| crystal | case | method | remark | result |
|---|---|---|---|---|
| gallium zinc oxide (amorphous, 2 Ga per 1 Zn) | O atom (neighbours Ga at 1.90 Å (which has 4 O), Ga at 1.90 Å (4 O), Ga at 2.01 Å (5 O), Zn at 2.22 Å (5 O); 2.72 Å from the defect) at an O vacancy (charge +2; the missing O was bonded to 2 Ga and 1 Zn; nearest metals Zn at 2.4 Å, Ga at 2.5 Å, Ga at 2.8 Å, Ga at 2.9 Å and Zn at 3.3 Å) | HSE06 on r2SCAN geometries | such values missed their lab check; a learned potential made the glass | ¹⁷O C_Q 4.61 MHz; EFG tensor asymmetry 0.40 |
| indium gallium oxide (amorphous, 1 In per 5 Ga) | O atom (bonded to 1 In and 2 Ga; 2.19 Å from the defect) at interstitial H (charge +1; as a hydroxyl; nearest metals Ga at 2.5 Å, In at 2.6 Å, Ga at 2.6 Å, In at 2.6 Å and Ga at 2.7 Å) | HSE06 on r2SCAN geometries | such values missed their lab check; a learned potential made the glass | ¹⁷O C_Q 5.03 MHz |
| amorphous In-Ga oxide (In:Ga = 1:2) | O atom (bonded to 3 Ga; 3.86 Å from the defect) at interstitial H (charge -1; as a hydroxyl; nearest metals Ga at 2.4 Å, Ga at 2.5 Å, Ga at 2.6 Å, Ga at 2.6 Å and In at 2.8 Å) | HSE06 on r2SCAN geometries | such values missed their lab check; a learned potential made the glass; metals trap two of the electrons, and in HSE06 such forms are almost never as stable as charge +1; includes a lasting rearrangement of the glass | ¹⁷O C_Q 5.66 MHz |
| gallium zinc oxide (amorphous, 5 Ga per 1 Zn) | O atom (bonded to 2 Ga and 1 Zn; 3.98 Å from the defect) at an O vacancy (charge 0; the missing O was bonded to 3 Ga; nearest metals Ga at 1.5 Å, Ga at 1.6 Å, Ga at 2.2 Å, Ga at 3.1 Å and Zn at 3.5 Å) | r²SCAN | such values missed their lab check; a learned potential made the glass; the sign means little, as η is near 1 | ¹⁷O C_Q 4.38 MHz; EFG tensor asymmetry 0.95 |